Calculated properties

Formula, Functional, Remark, Result
413 MAX phase AlTi4N3 (0001) on top of β-SiB3 (110), r2SCAN+rVV10, -, shortest film–substrate distance 2.12 Å; interface dipole Δ 0.772 eV
hexagonal Hf (0001) on top of tetragonal BAsO4 (100), r2SCAN+rVV10, -, shortest film–substrate distance 2.01 Å; interface dipole Δ -1.58 eV
Fm-3m CoSi2(110) on Pna21 LiB3O5(100), r2SCAN+rVV10 with HSE06 band edges, this method failed a lab check: a barrier's change between two metals on one substrate, n-type barrier height 2.08 eV; p-type barrier height 6.34 eV
In (101)/ThO2 (111) interface, r2SCAN+rVV10 with HSE06 band edges, -, n-type barrier height 2.14 eV
rhombohedral Sb2Te2Se (0001) on top of orthorhombic BiVO4 (010), r2SCAN+rVV10, -, ideal work of separation (W_sep) 0.310 J/m^2; shortest film–substrate distance 3.11 Å; interface dipole Δ -0.354 eV
SiO2 (101) (P4_32_12) on top of tetragonal CuInS2 (110), r2SCAN+rVV10, -, ideal work of separation (W_sep) 1.58 J/m^2; shortest film–substrate distance 2.01 Å; interface dipole Δ 1.58 eV
"I41/amd Mo2N(001) on P-4m2 CdZnTe2(001) [zincblende (100)], fit 3", r2SCAN+rVV10, -, shortest film–substrate distance 2.73 Å; interface dipole Δ -0.743 eV
Fm-3m Pt(111) on Pm-3m TmAu(111), r2SCAN+rVV10, -, ideal work of separation (W_sep) 4.61 J/m^2; shortest film–substrate distance 2.59 Å; Φ(Pt) − Φ(TmAu) 3.04 eV